Computed values

When a neutral S vacancy (next to 1 Mo and 2 W) in W2TiMoS8 [Pmm2] (24-atom cell, from the pure elements) is calculated with HSE06+D3(BJ) (remark: doubtful: it includes the strain energy of another functional's geometry), the formation energy E_f is 4.2 eV. When a neutral niobium-site vacancy in CoNbGe2 [P4/nmm] (32-atom supercell, elemental reference states) is calculated with SevenNet-l3i5 (machine-learned potential), the formation energy E_f is 2.3 eV. We ran r2SCAN on a neutral nitrogen-site vacancy (site 1 of 4) in GaAl5N4P2 [P3m1] (36-atom supercell, elemental reference states) and found that its formation energy E_f is 5.6 eV. We ran r2SCAN on a neutral nickel-site vacancy (site 3 of 3) in Mg2GdNi9 [R-3m] (36-atom supercell, elemental reference states) (remark: doubtful: it includes the strain energy of another functional's geometry) and found that its formation energy E_f is 1.5 eV. We ran PBEsol on a neutral Ag interstitial in InGaZnO4 [R3m] (28-atom cell, from the pure elements) and found that its formation energy E_f is 4.6 eV. We ran r2SCAN on a neutral molybdenum-site vacancy in filled beta-manganese Mo3Co2N (24-atom supercell, elemental reference states) and found that its formation energy E_f is 2.1 eV. When a neutral F interstitial in CaAgF4 [C2/c] (24-atom cell, from the pure elements) is calculated with PBEsol, the formation energy E_f is -1.2 eV. When a neutral germanium-site vacancy in YCoGe [P4/nmm] (24-atom supercell, elemental reference states) is calculated with N12 (remark: doubtful: it includes the strain energy of another functional's geometry), the formation energy E_f is 3.5 eV. We ran SCAN+rVV10 on a neutral cesium-site vacancy in CsPO3 [Pnma] (40-atom supercell, elemental reference states) (remark: doubtful: it includes the strain energy of another functional's geometry) and found that its formation energy E_f is 6.1 eV. When a neutral indium-site vacancy in InGaTe3 [P1] (30-atom supercell, elemental reference states) is calculated with PBEsol+D3 (remark: doubtful: it includes the strain energy of another functional's geometry), the formation energy E_f is 1.8 eV. We ran HSE06 on a neutral sulfur-site vacancy (site 2 of 4) in Zn6S4SeTe [Cm] (36-atom supercell, elemental reference states) (remark: doubtful: it includes the strain energy of another functional's geometry) and found that its formation energy E_f is 4.0 eV. When a neutral chromium-site vacancy in CrAl [Fd-3m] (32-atom simulation cell, Cr-rich chemical potentials) is calculated with r2SCAN, the formation energy E_f is 2.1 eV. We ran HSE06 on a neutral Nb-on-Sc antisite in Sc6NbO12 [R-3] (38-atom cell, from the pure elements) (remark: doubtful: it includes the strain energy of another functional's geometry) and found that its formation energy E_f is -4.5 eV. When a neutral silicon-site vacancy (4-fold site) in Y2Pt4GeSi3 [P-4m2] (30-atom supercell, elemental reference states) is calculated with PBEsol, the formation energy E_f is 1.4 eV. When a neutral silicon-site vacancy (12-fold site) in Ti2MoC2Si [P3m1] (48-atom supercell, elemental reference states) is calculated with GAM (remark: doubtful: it includes the strain energy of another functional's geometry), the formation energy E_f is 3.2 eV. When a neutral La interstitial in LaCuAuGe2 [I-4m2] (25-atom cell, from the pure elements) is calculated with r²SCAN+SOC (remark: doubtful: it includes the strain energy of another functional's geometry), the formation energy E_f is 3.5 eV. We ran r²SCAN+rVV10 on a neutral O vacancy (site 2 of 6) in ScZn3AlO6 [R3m] (33-atom cell, from the pure elements) and found that its formation energy E_f is 4.2 eV. When a neutral niobium-site vacancy in Nb2F5 [Im-3m] (42-atom simulation cell, Nb-rich chemical potentials) is calculated with PET-MAD-S 1.6 (machine-learned potential), the formation energy E_f is 4.3 eV. When a neutral niobium-site vacancy in NbCr [Pm-3m] (32-atom simulation cell, Cr-rich chemical potentials) is calculated with r²SCAN-L (remark: doubtful: it includes the strain energy of another functional's geometry), the formation energy E_f is 4.7 eV. When a neutral selenium antisite on the copper site in CsCuZnSe2 [Cmme] (30-atom supercell, elemental reference states) is calculated with PBEsol (remark: doubtful), the formation energy E_f is 0.2 eV. When a neutral Ir vacancy (site 1 of 3) in La4Ir3Cu [Pmm2] (32-atom cell, from the pure elements) is calculated with PET-OMat-S (machine-learned potential), the formation energy E_f is 0.9 eV. We ran r²SCAN+rVV10 on a neutral Co vacancy (next to 4 Co, 6 Cu and 2 Ni) in Co3NiCu4 [Amm2] (32-atom cell, from the pure elements) (remark: doubtful: it includes the strain energy of another functional's geometry) and found that its formation energy E_f is 1.3 eV. When a neutral sulfur interstitial in In2Ga3P3S3 [Pm] (33-atom supercell, elemental reference states) is calculated with HSE06 (remark: doubtful: it includes the strain energy of another functional's geometry), the formation energy E_f is 0.9 eV. We ran PBEsol on a neutral oxygen-site vacancy (next to 2 Ga) in BiGaO3 [P21/c] (40-atom supercell, elemental reference states) and found that its formation energy E_f is 4.1 eV.